Relaxed structures from a DFT study of an extra Cl atom in amorphous Ti35Si22N43

They can include metastable forms, forms that only their symmetry keeps from distorting, and reference structures, such as a clean host or a free molecule. Many lattices were held, and may come from another functional. Learned potentials proposed many of the starting structures, and made any amorphous part.

A cell of the glass with one added Cl atom (1 Cl, 50 N, 26 Si and 40 Ti atoms), relaxed in r2SCAN:
117
Lattice="10.9218 0.0246 -0.2011 0.0218 11.1882 -0.069 -0.2009 -0.0712 10.9122" pbc="T T T"
Ti 9.303 5.022 0.002
Ti 9.851 9.043 0.022
Si 8.185 0.537 0.096
N 9.403 7.134 0.113
Ti 10.375 2.139 0.294
Ti 3.082 6.252 0.343
Ti 7.012 9.515 0.355
N 0.909 9.61 0.383
N 4.644 0.993 0.461
N 6.553 7.486 0.481
Ti 4.32 10.13 0.686
Ti 6.15 5.437 0.809
N 3.42 8.363 0.792
N 9.084 3.355 1.127
N 1.233 6.849 1.109
Si 1.109 11.181 1.061
N 6.158 3.299 1.286
Si 1.776 8.463 1.353
N 3.157 2.983 1.6
Ti 6.33 1.105 1.679
Ti 8.217 7.387 1.688
Si 3.637 1.355 1.835
N 9.189 9.258 1.931
N 5.922 10.241 1.903
N 2.641 11.177 1.94
N 10.793 0.623 1.986
Si 1.467 3.168 1.977
Si 0.083 5.833 2.007
Ti 9.022 0.023 2.262
N 7.505 5.577 2.426
Ti 7.757 3.596 2.5
Cl 4.222 5.957 2.493
Ti 4.861 3.53 2.914
N 0.908 4.592 2.873
N 1.22 8.975 2.947
N 10.22 6.913 3.001
Si 10.453 8.664 3.016
N 7.823 1.431 3.162
N 4.705 1.541 3.194
Si 5.984 9.477 3.404
N 6.919 7.994 3.473
N 1.36 2.234 3.593
Si 7.182 6.314 3.943
N 4.397 9.069 3.937
Ti 2.745 10.1 3.88
Ti 0.608 0.432 4.101
N 6.452 3.433 4.153
Si 0.462 3.612 4.23
N 9.678 3.386 4.33
Si 8.871 1.857 4.467
Ti 6.184 1.424 4.594
N 3.779 3.967 4.572
N 9.717 8.775 4.607
N 6.635 10.473 4.75
Ti 3.022 2.069 4.774
Si 9.929 7.001 4.757
Ti 4.617 7.322 4.787
N 9.933 0.57 4.914
N 5.902 5.88 4.953
N 8.446 6.225 5.14
Ti 7.757 8.811 5.195
N 1.244 10.033 5.303
N 3.701 0.278 5.368
N 3.001 6.622 5.539
N 1.416 3.973 5.639
Ti 5.455 4.088 5.645
Si 2.885 4.894 5.719
Ti 4.745 9.812 5.917
N 8.009 1.925 5.967
N 0.264 6.806 6.045
Ti 1.793 8.167 6.031
Ti 10.41 10.095 6.145
Ti 8.664 4.156 6.184
N 5.271 2.2 6.293
N 5.645 8.067 6.329
Ti 2.053 0.089 6.673
Ti 7.607 11.093 6.724
Ti 10.017 1.641 6.809
Ti 6.873 6.472 6.809
Si 4.439 0.902 6.98
N 6.841 4.44 7.137
Si 0.55 3.712 7.171
N 3.762 4.826 7.265
Si 8.419 8.52 7.427
Ti 3.994 6.903 7.531
N 5.747 10.99 7.457
Ti 6.858 2.532 7.611
Si 0.334 6.023 7.582
N 0.331 0.316 7.778
Si 3.185 9.471 7.945
Si 9.144 5.672 8.238
Ti 5.983 9.031 8.2
Si 10.391 8.693 8.5
N 5.739 6.874 8.615
Si 1.745 7.791 8.629
Si 9.406 3.315 8.785
Ti 5.643 4.75 8.833
Si 3.243 0.884 8.94
Si 8.554 1.124 8.897
Ti 1.025 1.995 9.022
Ti 2.606 4.553 8.958
Si 8.191 9.973 9.195
N 5.697 2.661 9.254
N 2.974 6.709 9.322
Ti 1.166 10.427 9.257
N 2.858 2.572 9.414
Ti 5.69 0.46 9.625
Ti 7.504 6.983 9.698
N 5.163 9.668 10.026
Ti 0.019 6.607 10.149
N 7.142 4.994 10.2
Ti 4.708 7.72 10.222
Si 0.509 4.127 10.458
N 4.236 4.888 10.464
N 0.696 0.81 10.591
Ti 7.275 2.956 10.584
Ti 4.384 2.95 10.74

A cell of the glass with one added Cl atom (1 Cl, 50 N, 26 Si and 40 Ti atoms), relaxed in r2SCAN:
117
Lattice="11.4651 0.0231 -0.1139 0.0274 11.0748 -0.0716 -0.1102 -0.068 10.8842" pbc="T T T"
N 7.298 5.038 -0.017
N 1.853 0.223 0.097
N 4.141 3.155 0.051
Si 6.648 6.669 0.149
Si 7.487 2.078 0.183
N 7.202 9.876 0.245
Ti 10.773 8.09 0.459
N 4.723 0.224 0.614
Ti 2.731 4.374 0.672
Ti 3.022 1.584 0.841
Ti 5.669 4.24 0.837
N 3.709 8.496 0.946
Si 6.409 0.139 1.049
Si 9.62 2.181 1.132
Ti 0.459 10.479 1.091
Ti 8.199 8.428 1.192
Ti 8.799 5.178 1.282
N 9.809 9.962 1.392
N 1.539 2.884 1.473
N 3.981 5.753 1.667
N 9.588 6.953 1.759
Ti 0.088 4.185 1.881
Ti 2.204 7.53 1.982
Ti 5.294 7.47 2.139
N 0.541 8.575 2.096
Ti 3.597 10.164 2.105
N 3.167 1.059 2.734
N 9.199 1.411 2.735
N 6.448 0.144 2.808
N 5.326 3.519 2.815
N 0.864 5.865 2.783
Si 9.988 10.947 2.835
N 7.215 8.348 2.852
N 8.058 4.643 2.985
Ti 11.004 7.259 3.149
N 0.224 0.097 3.168
Ti 1.305 1.809 3.161
Si 4.455 4.985 3.154
Ti 4.96 1.607 3.357
N 4.763 9.154 3.423
Ti 9.385 3.19 3.492
Si 6.41 9.663 3.521
N 11.343 3.37 3.61
Ti 7.677 6.517 3.61
N 5.578 6.155 3.836
Ti 1.148 9.529 3.774
N 2.469 7.356 4.033
N 3.127 4.586 4.09
Si 1.894 5.736 4.182
N 9.175 10.356 4.175
Ti 6.701 3.769 4.282
Ti 7.804 0.721 4.408
Si 3.54 8.528 4.538
Cl 9.821 5.873 4.77
N 8.152 2.616 4.909
N 2.778 10.035 4.862
N 11.282 8.602 5.063
N 4.328 1.409 5.203
N 6.787 10.048 5.168
N 1.642 2.298 5.327
Si 0.405 3.517 5.347
Ti 4.808 10.488 5.438
Ti 3.49 3.174 5.55
Si 5.651 6.862 5.465
N 7.37 7.155 5.484
Ti 8.564 9.059 5.493
N 1.06 5.189 5.659
N 5.512 3.682 5.832
N 4.566 8.15 5.844
Ti 2.516 0.633 6.087
Ti 11.321 7.067 6.303
N 10.694 3.223 6.434
Si 11.188 9.799 6.423
Ti 8.728 2.645 6.741
Si 5.119 5.056 6.729
Ti 5.572 1.869 6.8
N 0.992 10.894 6.873
N 3.463 4.772 7.115
Si 9.332 0.116 7.223
Si 1.927 5.451 7.199
Ti 6.985 10.366 7.193
Ti 7.817 6.401 7.299
N 8.292 4.429 7.389
N 1.702 7.117 7.378
Ti -0.054 1.535 7.489
N 8.156 8.581 7.621
N 9.831 6.541 7.75
Ti 4.052 8.447 7.78
N 11.188 8.707 7.824
Si 4.524 11.003 7.927
Ti 10.212 4.599 7.951
Si 3.293 2.031 8.131
N 5.937 5.053 8.251
N 0.865 4.723 8.385
Si 9.62 8.129 8.441
Si 7.375 1.355 8.682
N 5.563 9.725 8.717
Si 5.562 6.676 8.848
Si 1.182 8.036 8.752
Ti 2.026 10.965 8.884
Si 1.416 3.094 9
N 2.555 8.995 9.074
Si 9.623 2.103 9.236
Ti 7.414 3.912 9.191
Ti 4.131 4.272 9.195
Si 10.848 11.024 9.181
Ti 7.05 8.6 9.417
Ti 5.07 1.665 9.991
Si 0.905 5.503 10.043
N 2.688 5.51 9.99
N 0.51 7.203 10.117
N 9.17 8.506 10.064
Ti 4.174 9.675 10.208
Si 10.268 4.149 10.41
Ti 8.938 10.69 10.611
Ti 3.962 6.789 10.718
Ti 0.262 1.907 10.842

A cell of the glass with one added Cl atom (1 Cl, 50 N, 26 Si and 40 Ti atoms), relaxed in r2SCAN:
117
Lattice="11.0478 -0.1079 -0.0498 -0.1122 11.6351 0.0535 -0.0484 0.055 11.3222" pbc="T T T"
Ti 3.525 8.191 0.06
N 8.511 0.756 0.236
N 3.736 10.165 0.265
N 8.072 7.435 0.37
Ti 5.9 3.264 0.461
Si 6.634 8.434 0.513
N 4.084 3.616 0.681
Si 10.767 4.949 0.696
N 5.233 1.221 0.984
Si 0.494 7.313 0.987
N 9.027 4.945 1.113
Ti 3.334 1.849 1.196
N 0.072 11.343 1.219
Si 3.644 5.117 1.373
Ti 10.307 9.414 1.485
Ti 9.613 0.713 1.746
Si 1.223 3.516 1.769
N 3.481 8.213 2.052
N 2.622 0.044 2.245
Ti 9.318 6.769 2.224
N 6.238 8.43 2.156
Ti 3.867 10.278 2.233
N 6.646 3.444 2.344
N 4.925 5.814 2.336
N 2.334 4.779 2.462
Si 4.901 7.502 2.681
Si 0.855 11.581 2.748
Ti 5.621 1.722 2.819
N 9.787 2.34 2.799
Ti 1.67 8.541 2.863
N 8.375 -0.023 3.021
Ti 8.688 4.025 2.986
N 9.089 8.503 3.133
N 3.85 2.178 3.232
Si 6.083 4.861 3.215
N 5.178 11.254 3.326
Ti 0.718 5.66 3.442
Si 0.363 2.022 3.631
N 0.423 10.141 3.68
N 9.673 5.689 3.949
Si 6.802 11.363 3.912
Ti 7.118 8.233 3.969
Ti 9.328 10.231 4.026
Ti 2.565 3.444 4.059
N 2.989 9.765 4.234
Ti 3.45 0.532 4.315
N 1.447 7.257 4.258
N 5.128 7.843 4.365
N 6.802 1.315 4.546
Ti 8.895 1.638 4.486
N 7.079 9.977 4.86
N 8.559 3.499 5.03
Ti 9.607 7.58 5.021
Ti 4.894 9.825 5.023
Ti 7.766 5.369 5.077
Si 1.475 10.156 5.124
N 1.121 4.377 5.209
Ti 3.189 7.795 5.213
Si 4.873 4.588 5.359
N 3.889 5.987 5.741
N 7.701 7.324 5.816
Si 5.741 1.387 5.907
Ti 10.424 4.922 5.862
Si 0.887 7.234 6.046
N 9.686 9.557 5.962
N 4.628 11.602 5.952
Ti 0.755 2.578 6.15
Ti 5.635 7.112 6.314
Si 3.703 2.687 6.393
Si 9.622 11.414 6.396
N 4.15 8.901 6.599
Ti 7.799 9.137 6.716
Ti 2.414 5.318 6.806
Si 1.189 0.073 6.893
Ti 8.448 3.052 7.029
N 6.932 1.443 7.192
N 10.46 3.387 7.153
Si 6.44 4.725 7.234
Ti 0.073 9.255 7.32
Ti 4.502 10.684 7.649
Ti 8.371 6.446 7.724
Si 7.531 11.568 7.744
N 6.404 10.231 7.805
Ti 3.255 7.927 8.06
Si -0.063 6.771 8.154
N 5.241 7.294 8.305
Ti 5.579 2.447 8.424
N 5.404 4.418 8.646
N 2.976 5.961 8.58
N 8.116 8.271 8.597
Si 2.131 10.309 8.665
N 4.628 0.632 8.895
Ti 2.784 1.138 8.899
Ti 10.236 4.307 8.932
Ti 6.249 8.723 9.169
N 8.197 0.168 9.255
N 8.947 2.943 9.337
Cl 1.47 3.458 9.467
Ti 7.366 4.225 9.455
N 8.757 5.729 9.718
Ti 4.793 6.017 9.759
Si 10.761 10.222 9.821
Ti 9.423 7.847 10.039
Si 1.177 8.488 10.036
Si 8.122 1.661 10.094
Ti 1.783 6.007 10.066
N 6.547 2.393 10.159
Ti 4.76 0.083 10.817
N 2.81 1 10.818
N 5.33 7.801 10.829
Si 8.086 10.889 10.773
N 9.4 9.776 10.914
N 6.64 10.021 10.984
N 6.444 5.08 11.053
Si 7.952 5.838 11.302
N 3.257 6.133 11.306
Ti 1.744 10.983 11.357
